First-principles data

| formula | space group | system | theory | remark | result |
|---|---|---|---|---|---|
| ordered ZrS1.75Se0.25 | Cm | ultrathin sheet, number of layers: 3 | rVV10 | - | directional harmonic mean hole mass ⟨1/mh*⟩⁻¹ 0.270 mₑ |
| ordered MgZr0.25Ti0.75O3 | P-1 | - | optPBE-vdW | - | directional harmonic mean hole mass ⟨1/mh*⟩⁻¹ 0.794 mₑ |
| NaAgInGaTe4 | I-4 | - | r2SCAN meta-GGA | - | directional harmonic mean hole mass ⟨1/mh*⟩⁻¹ 0.289 mₑ; mixing energy relative to NaAgIn2Te4 and NaAgGa2Te4 in the I-42m structure -1.931 meV per atom |
| Ir4BiAs3S4 | R3 | - | MGGAC | - | directional harmonic mean hole mass ⟨1/mh*⟩⁻¹ 0.684 mₑ |
| LuOBr | R-3m | ultrathin sheet, number of layers: 2 | MS0 | - | directional harmonic mean hole mass ⟨1/mh*⟩⁻¹ 1.475 mₑ |
| Y6S3Te5Se | Cm | - | r2SCAN+D3(BJ) | - | directional harmonic mean hole mass ⟨1/mh*⟩⁻¹ 0.610 mₑ; mixing energy relative to Y2SSe2 and Y2STe2 in the R3m structure 13.71 meV per atom |
| In3SbS6 | P2_1/m | - | rMS-RPBEl | - | directional harmonic mean hole mass ⟨1/mh*⟩⁻¹ 2.822 mₑ |
| BeZn2Hg2Te5 | P1 | - | DFT (PBEsol) | - | directional harmonic mean hole mass ⟨1/mh*⟩⁻¹ 0.168 mₑ; mixing energy relative to BeZn4Te5 and BeHg4Te5 in the I-4 structure 4.251 meV per atom |
| Zr2N2O | I4/mmm | - | vdW-DF2 | doubtful | directional harmonic mean hole mass ⟨1/mh*⟩⁻¹ 0.651 mₑ |
| Al2S2Se | C2/m | - | TASK | - | directional harmonic mean hole mass ⟨1/mh*⟩⁻¹ 0.679 mₑ |
| Sn3PbF12 | P4/mmm | - | vdW-DF | doubtful: the cell's symmetry or starting geometry may have kept it from a lower structure | directional harmonic mean hole mass ⟨1/mh*⟩⁻¹ 0.557 mₑ |
| Sn2PtSe6 | P-31m | - | vdW-DF2 | - | directional harmonic mean hole mass ⟨1/mh*⟩⁻¹ 0.310 mₑ |
| BaSr3PBr5 | Imm2 | - | optB88-vdW | doubtful | directional harmonic mean hole mass ⟨1/mh*⟩⁻¹ 0.893 mₑ |
| ordered Mg0.25Cd0.75Se0.5Te0.5 | Cm | - | r2SCAN meta-GGA | - | directional harmonic mean hole mass ⟨1/mh*⟩⁻¹ 0.293 mₑ; VRH shear modulus G 15.02 GPa; Young's modulus (Voigt–Reuss–Hill average) 40.55 GPa; VRH Poisson's ratio 0.350; speed of sound (longitudinal, polycrystalline) 3.556 km/s; polycrystalline shear wave velocity 1.709 km/s |
| LuScS2Br2 | Pmm2 | ultrathin sheet, number of layers: 2 | optB88-vdW | - | directional harmonic mean hole mass ⟨1/mh*⟩⁻¹ 0.441 mₑ |
| Ba2MgF6 | I4/mmm | - | WC | doubtful | directional harmonic mean hole mass ⟨1/mh*⟩⁻¹ 2.474 mₑ |
| chalcopyrite BeGeN2 | - | - | r2SCAN+SOC | - | directional harmonic mean hole mass ⟨1/mh*⟩⁻¹ 0.554 mₑ |
| LiBa3SrBi3O12 | R-3m | - | mBJ | - | directional harmonic mean hole mass ⟨1/mh*⟩⁻¹ 1.414 mₑ |
| LaMnSbO6 | P312 | - | HSE06 hybrid DFT | doubtful | directional harmonic mean hole mass ⟨1/mh*⟩⁻¹ 3.017 mₑ |
| Mg2AgAlSe4 | I-42m | - | TASK | - | directional harmonic mean hole mass ⟨1/mh*⟩⁻¹ 1.832 mₑ |
| ordered ZnSn0.25Si0.75P2 | C2 | - | HSE06 hybrid DFT | - | directional harmonic mean hole mass ⟨1/mh*⟩⁻¹ 0.337 mₑ; mixing energy relative to ZnSnP2 and ZnSiP2 in the I-42d structure 13.88 meV per atom |
| HgPtCl6 | C2/m | - | rVV10 | - | directional harmonic mean hole mass ⟨1/mh*⟩⁻¹ 1.902 mₑ; VRH shear modulus G 8.48 GPa; Young's modulus (Voigt–Reuss–Hill average) 22.89 GPa; VRH Poisson's ratio 0.350 |
| CuAgB2Se4 | I-4 | - | DFT (PBEsol) | doubtful | directional harmonic mean hole mass ⟨1/mh*⟩⁻¹ 0.474 mₑ |
| ordered LaGaTeSe0.5S0.5 | Pm | - | DFT (PBEsol) | - | directional harmonic mean hole mass ⟨1/mh*⟩⁻¹ 0.308 mₑ; VRH shear modulus G 32.64 GPa; Young's modulus (Voigt–Reuss–Hill average) 82.23 GPa; maximum zone-centre vibrational frequency of the computational cell 209.1 cm⁻¹; mixing energy relative to LaGaTeSe and LaGaTeS in the Pm structure 1.372 meV per atom; VRH Poisson's ratio 0.260 |
| Na4InRh3Se8 | R-3m | - | r2SCAN meta-GGA | - | directional harmonic mean hole mass ⟨1/mh*⟩⁻¹ 0.733 mₑ; mixing energy relative to NaRhSe2 and NaInSe2 in the R-3m structure 17.05 meV per atom |
| ordered Al0.5Ga0.5NbO4 | P-1 | - | DFT (PBEsol) | doubtful | directional harmonic mean hole mass ⟨1/mh*⟩⁻¹ 2.125 mₑ |
| BaMo2F8 | Immm | - | r2SCAN meta-GGA | not the ground state; doubtful | directional harmonic mean hole mass ⟨1/mh*⟩⁻¹ 2.768 mₑ |
| KNa2VO4 | I-42m | - | DFT (PBEsol) | doubtful | directional harmonic mean hole mass ⟨1/mh*⟩⁻¹ 3.538 mₑ |
| YAsS4 | P-1 | - | r2SCAN+D3(BJ) | doubtful | directional harmonic mean hole mass ⟨1/mh*⟩⁻¹ 1.535 mₑ |
| SnSiS3 | R3c | - | AK13 | - | directional harmonic mean hole mass ⟨1/mh*⟩⁻¹ 0.577 mₑ |
| ordered Ga0.2Al0.8N | I-4 | - | rev-vdW-DF2 | - | directional harmonic mean hole mass ⟨1/mh*⟩⁻¹ 0.636 mₑ |
| TlCdInBr6 | P312 | - | r2SCAN meta-GGA | - | directional harmonic mean hole mass ⟨1/mh*⟩⁻¹ 0.760 mₑ |